Computed values

We ran r2SCAN on Cl substituting for Si at the coincidence interface of tetragonal MoSi2(110) with N-terminated wurtzite AlN(000-1) (substituting on the most compressed Si site, one solute atom per 0.71 nm², matched at 4:9 surface cells, rotated by 0.1°, AlN strained by -2.8% and -3.1%) (remark: not checked against measurements; an idealized interface, with no sites tried inside the AlN) and found that its segregation energy from a substitutional site in bulk MoSi2 (negative if bound) is -1.33 eV.
When the gas-phase protolysis SnClI + HI → SnI2 + HCl is calculated with transition-state theory with Eckart tunneling on ωB97M-V//ωB97X-D3(BJ) (remark: this method missed its lab check on rates; overstated, as the saddle lies below the reactants), the log10 of the reaction probability per collision (100 °C, high-pressure limit) is -3.8, the log10 of the reaction probability per collision (200 °C, high-pressure limit) is -3.9, the log10 of the reaction probability per collision (300 °C, high-pressure limit) is -3.9 and the log10 of the reaction probability per collision (400 °C, high-pressure limit) is -3.9.
When the intermediate complex on the reactant side of the transition state for the gas-phase insertion SiH₂I₂ + SiHCl → SiH₂ISiHClI (S = 0) is calculated with ωB97X-D3(BJ), the entropy at 298 K and 1 bar relative to the separated reactants is -154.0 J/(mol K) and the total Hirshfeld charge on the first reactant's atoms is 0.20 e.
We ran rev-vdW-DF2//r²SCAN+rVV10 on the reaction O-H* + O-TaCl4* → (O)2TaCl3* + HCl (later ligand exchange; following O-H* + TaCl5 → O-TaCl4* + HCl; the grafted Ta is bonded to one O and two OH of the surface) on hydroxylated α-Al₂O₃(0001) with 15.3 bridging OH/nm² (1.37 nm² simulation cell) (remark: not checked against measurements) and found that its reaction energy (to the separated products) is 0.69 eV, its reaction energy (to the separated products, at the best site found) is 0.49 eV, its reaction energy (to the adsorbed products, before desorption) is 0.29 eV and its desorption energy of the gaseous product is 0.40 eV.
We ran HSE06 on Be on Ga's site next to F on O's site in β-Ga2O3 in C2/m (charge +1, spin 1/2, on the Ga site with 4 O at a mean 1.84 Å and the O site with 3 Ga at a mean 1.91 Å, about C1 symmetry, nucleus: F with 1 Be at 1.71 Å, part of the defect, 2.63 Å from the atom with the most spin) and found that its net spin on the atom (in its Voronoi cell) is 0.008 electrons and its net p spin on the atom (in its PAW sphere) is 0.007 electrons.
When the reaction SiCl4* → SiCl3* + Cl* on Ni/Si-terminated NiSi(111) precovered with 7.8 Ni per nm² (1.16 nm² cell) is calculated with optB88-vdW//rev-vdW-DF2 (remark: the same calculation in rev-vdW-DF2 missed its lab check on clean surfaces' barriers; DFT didn't follow the whole path), the activation barrier from the adsorbed reactant is 0.14 eV and the energy of the transition state relative to the gas-phase reactant is -0.79 eV.
When the step in which adsorbed CH₂CH(CH₂)O and adsorbed O react to give adsorbed CH₂CH(CH)O and adsorbed OH on Rh(100) is calculated with rev-vdW-DF2 (remark: this method missed its lab check), the activation barrier from the separately adsorbed reactants is 1.09 eV.
We ran r²SCAN+rVV10 on r²SCAN geometries on the recoil ejection of OH from the surface of fluorinated monoclinic HfO2(001), with 7.6 bridging F per nm², then modified (added HF: 0.9 per nm²) (surface-normal impulse toward the vacuum on all of OH, linked to the slab by 2 O–Hf bonds, its O located 0.96 Å below the uppermost atom, 1.06 nm² cell at 0 K) (remark: not checked against measurements) and found that its frozen-atom removal energy (to take neutral OH far away with every atom frozen) is 6.55 eV.
When a defect pair of B at the Si position and an O-site vacancy in sinoite (disilicon dinitride oxide) (global-minimum configuration found for each charge state) is calculated with r2SCAN (remark: not checked against measurements), the relaxation volume (charge 0) is -4.1 Å³.
We ran rev-vdW-DF2 on the surface reaction Ir(CH₂CHCH₂)₃_ads → Ir(CH₂CHCH₂)₂_ads + CH₂CHCH₂_ads on Ir(111) with an O precoverage of 7.4 × 10¹⁴ atoms/cm² (periodic surface cell of 1.61 square nanometres) and found that its Ir-C distance in the transition state (breaking bond) is 2.51 Å, its magnitude of the transition state's imaginary frequency (rigid slab) is 47 cm-1, its net Bader charge on the adsorbate in the transition state is 0.67 e and its zero-point correction to the forward barrier is -0.04 eV.
When the reaction Si-H + H2 → Si-H + H2 of one molecule with one Si-H bond in a-SiCN:H with 21 at.% H (modeled as Si₄₆N₃₂C₂₆H₂₈) (for cleavage of one typical Si–H bond of length 1.49 Å, Si center bound to 1 H, 1 N and 2 C, departing H bound to 1 Si) is calculated with transition-state theory on r²SCAN+rVV10 (remark: not checked against measurements; the glass is a bond-switching model; other bonds change too; this glass's gap and easiest reactions may be those of defects; no tunnelling or back reaction), the log10 of the rate constant in s⁻¹ (once the molecule is beside the bond, 400 °C) is -5.8, the log10 of the rate per bond in s⁻¹ (in equilibrium with the gas at 1 bar, 400 °C) is -12.6, the log10 of the rate constant in s⁻¹ (once the molecule is beside the bond, 900 °C) is 1.5 and the log10 of the rate per bond in s⁻¹ (in equilibrium with the gas at 1 bar, 900 °C) is -4.4.
We ran optB88-vdW on rev-vdW-DF2 geometries on an ordered monolayer of the phosphonic acid C11H26NO3P (R-PO(OH)2 → RPO3H* + H*, R = 11-aminoundecyl, H* on a surface anion) on clean TiO₂ anatase (101) (remark: not checked against measurements; a small difference, which magnifies errors; at one density or more, protons moved, so the layer isn't quite the equation's product) and found that its reaction energy per added molecule (on going from 3.45 to 5.17 per nm², negative if favourable) is -3.0 eV.
We ran PBEsol on r²SCAN geometries on Rh_i in amorphous Sc₂O₃ (q = 0, ensemble mean over amorphous models, lowest-energy site in each) (remark: not checked against measurements; a learned potential made the glass; the glass settled further in some cells) and found that its solution energy (against bulk Rh) is 2.66 eV and its solution energy (against a free Rh atom) is -4.01 eV.
We ran HSE06 on monoclinic (P21/c) ZrO2 with Se on 3.12% of the anion sites (stress-free, Zr32O62Se2 cell) (remark: not checked against measurements) and found that its calculated band gap (counting any defect levels) is 3.62 eV.
When W-substituted anatase TiO₂ with 2 of the Ti atoms replaced and 1 removed in every 16 formula units (most stable of the configurations tested, unstressed C2 structure, axes as in ideal anatase with a ≤ b, single-domain constant-strain values at 0 K) is calculated with r²SCAN+rVV10 with PBEsol's Born charges and ε∞ (remark: this method missed its lab check), the lowest principal static permittivity is 23.1, the middle principal static permittivity is 55.3 and the highest principal static permittivity is 59.1.
When a Zn atom (bonded to 4 O; 2.36 Å from the defect) at an O vacancy with one H 3.8 Å away (charge -1; as H on metal; the missing O was bonded to 3 Ga; the metals nearest to the vacant site are Ga at 1.4 Å, In at 2.1 Å, Zn at 2.4 Å, Ga at 3.3 Å and Ga at 3.4 Å) in amorphous phase of In-Ga-Zn-O with 1:3:2 cation stoichiometry is calculated with r2SCAN (remark: not checked against measurements; a learned potential made the glass; metals trap two of the electrons, and in HSE06 such forms are almost never as stable as charge +1; without the cell's charged background, about 0.2 eV higher per unit of positive charge; with the core hole its sign may differ), the initial-state Zn 1s binding-energy shift (relative to its element's mean in the defect-free film) is 0.12 eV and the initial-state Zn 1s binding-energy shift (relative to the same atom without the defect) is 0.07 eV.
We ran r²SCAN ΔSCF on r²SCAN+rVV10 geometries on a Zr atom (in C7H12NOZr; bonded to O, N and 5 C, and to 3 O of the surface) of the adsorbed product of the step O-Zr(C5H5)(NMe2)2* + H2O → O-Zr(C5H5)(NMe2)(OH)* + HNMe2 (earlier: ZrCp(NMe2)3 binds at O-H and loses NMe2 as HNMe2) on hydroxylated hexagonal La2O3(0001), with 10.0 OH per nm² (coverage 0.83 per nm²) (remark: its lab check passed, but had no case like this; one of several forms of this termination; the surface is metastable, as it has a lower form; its calibration, in a metal, may not carry over; the product may have lower forms; a little less sure, as it converged slowly; less sure for a transition metal in a compound) and found that its core-level Zr 3d5/2 binding energy (from the vacuum level of the adsorbate-free surface, calibrated to one measured line) is 184.70 eV.
When the band of the antisymmetric Si-O stretch of O bonded to two Si (mixed with the rock of CH3 bonded to N; antisymmetric N-C stretch of CH3 bonded to N; one mode per cell) at the reacting site after the step O-H* + SiMe2(NMe2)2 → O-SiMe(NMe2)2* + CH4 on amorphous SiO₂ surface carrying 4.1 × 10¹⁴ OH/cm² (slab model with a cell area of 1.5 nm²) is calculated with r²SCAN+rVV10 (remark: not checked against measurements; one small patch, and a learned potential made the glass; the product may have lower forms), the infrared intensity (per cell, field normal to the surface) is 68 km/mol.
We ran r2SCAN on Sn migration by the vacancy mechanism in ZrB2 in P6/mmm (on Zr's site, paired with a vacancy of Zr) (remark: not checked against measurements; activation energies built on it missed their lab check) and found that its migration barrier (within the (001) plane) is 5.07 eV, its upper bound on the migration barrier (in all three dimensions) is 8.60 eV and its top of the highest hop in which the guest moves (above the lowest guest-vacancy pair) is 0.67 eV.
When Mn at the coincidence interface of Mo(110) with N-terminated wurtzite AlN(000-1) (one solute atom per 0.84 nm², matched at 6:5 surface cells, rotated by 19.5°, AlN strained by 1.4% and -0.6%) is calculated with r2SCAN (remark: this method missed its lab check; an idealized interface, with no sites tried inside the AlN), the Rice-Wang change in the work of separation per solute atom (negative if embrittling) (solute on the Mo fracture surface) is 0.03 eV and the change in the work of separation per area (solute on the Mo fracture surface) is 0.01 J/m².
We ran LDA on the polar Pca2₁ phase of HfO₂ with 12.5 cat.% Y and 6.25 cat.% W (unstressed, one Hf₂₆Y₄W₂O₆₄ special quasi-random structure, single-domain, long axis labelled 1, positive 3 along the polarization relative to the fluorite parent phase) (remark: not checked against measurements) and found that its elastic constant C44 is 89 GPa, its elastic constant C55 is 87 GPa and its elastic constant C66 is 124 GPa.
When ZnO:Li,Sc (4.17 and 4.17 cat%, respectively), layered hexagonal structure with the layers fixed flat (fully relaxed, single Zn₄₄Li₂Sc₂O₄₈ SQS) is calculated with r²SCAN+rVV10 (remark: not checked against measurements), the lattice constant a is 3.418 Å and the lattice constant c is 4.442 Å.
We ran r²SCAN on r²SCAN+rVV10 geometries on a surface W atom (bonded to 10 W, and to 2 Cl of the adsorbate; 0.1 Å above the adsorbate-free surface's top heavy atom) beside reacted SnCl4 (split into Sn (on W) and 4 × Cl (on W)) on adsorbate-free W (110) facet (surface concentration Γ = 0.88 nm⁻²) (remark: other products may be lower) and found that its Bader charge of W (ground state) is 0.24 e and its Bader charge of W (with the core hole, counting its charge) is -0.29 e.
When oxygen vacancy near the Si₂N₂O/Si(001) interface (4.5 Å from interface 1 in a-Si₂N₂O, coordinated by 2 Si) is calculated with r2SCAN (remark: one site in one model; shallow levels aren't counted), the stable charge across the gap of Si is 0.00 e.
When MoCl₅/θ-TaN(0001), bare Ta termination (coverage 1.12 per nm², reacted: split into MoCl2 (on Ta) and 3 × Cl (on Ta), 3 Mo-Cl bonds opened) is calculated with r²SCAN+rVV10 (remark: the surface is metastable, as it has a lower form), the shortest bond from adsorbate Mo to surface Ta is 2.54 Å and the shortest bond from adsorbate Cl to surface Ta is 2.45 Å.
We ran HSE06-D3//r²SCAN+rVV10 on SiH3(NiPr2) adsorbed on Si(111), with one Cl on each top Si atom (coverage 0.87 per nm², intact) (remark: not checked against measurements; the gap nearly closes, so it's sensitive to the cell and method) and found that its adsorption energy (negative if bound) is -0.46 eV.
When oxygen vacancy near the HfO₂/Si(001) interface (1.1 Å into the amorphous HfO2 from interface 1, the upper (001) face of Si against HfO2, total charge 0, reaction: the O vacancy + H2 → 2 H on its cations) is calculated with r²SCAN+rVV10 (remark: one path at one site in one model; the bonds that change differ from those named; more than one step, with one saddle converged; not checked against measurements), the reverse barrier is 1.02 eV.
We ran DD-PBE0 on HSE06 geometries on Co at the Hf position in zircon-type hafnium orthosilicate (charge 0, spin 5/2, about Cs symmetry, nucleus: O with 1 Si at 1.62 Å, 1 Co at 2.10 Å and 1 Hf at 2.10 Å, 2.1 Å from the atom with the most spin, mean of 2 alike) and found that its isotropic ¹⁷O hyperfine coupling a is -10.8 MHz, its axial ¹⁷O hyperfine coupling b (A∥ = a + 2b) is -4.82 MHz, its quadrupole coupling eQVzz/h of ¹⁷O is 3.61 MHz and its net spin on the atom (in its Voronoi cell) is 0.128 electrons.
We ran r²SCAN+rVV10 on a surface Mo atom (bonded to H and 10 Mo, and to Si of the adsorbate; level with the adsorbate-free surface's top heavy atom; one of 2 alike) beside reacted SiH2(NEt2)2 (split into C8H21N2Si (on Mo) and H (on Mo)) on adsorbate-free Mo (110) facet (surface concentration Γ = 0.65 nm⁻²) (remark: other products may be lower) and found that its bond length Mo-H is 1.81 Å, its shortest bond length Mo-Mo is 2.67 Å, its longest bond length Mo-Mo is 3.16 Å and its bond length Mo-Si (to the adsorbate) is 2.51 Å.
When (100) cleavage through a layer of substitutional S on Cu sites in copper in Fm3̄m (S coverage 3.92 atoms nm⁻² or 1 per 4 primitive 1×1 cells, no net cell charge, cleavage through a 1.79 Å interlayer gap) is calculated with r2SCAN (remark: not checked against measurements), the change in the rigid work of separation per S atom (from the pure crystal's) is -1.37 eV, the peak traction (in rigid separation) is 17.2 GPa and the relative change in the peak traction (from the pure crystal's) is -26.8 %.
We ran HSE06 on r²SCAN geometries on the O atom (of those within 4 Å) whose 1s level changes most at an O vacancy holding one H (charge +1) in amorphous phase of In-Ga-Zn-O with 5:1:6 cation stoichiometry (remark: such values missed their lab check; a learned potential made the glass; some sites include a lasting rearrangement of the glass) and found that its size of the quadrupole coupling C_Q of ¹⁷O (mean over the 7 sites where it's bonded to 1 In and 3 Zn) is 2.73 MHz.
We ran RPBE on r²SCAN geometries on dissolved In in MoN in Pnma (rich limits set by the pure elements or spontaneous vacancies, ignoring other compounds) (remark: the same calculation in r2SCAN missed its lab check; the perfect host can distort, which makes this less sure; this route is in doubt) and found that its equilibrium activation energy of diffusion by Mo vacancies, from its most stable site (Mo-rich) is 2.76 eV and its equilibrium activation energy of diffusion by Mo vacancies, from its most stable site (N-rich) is 2.32 eV.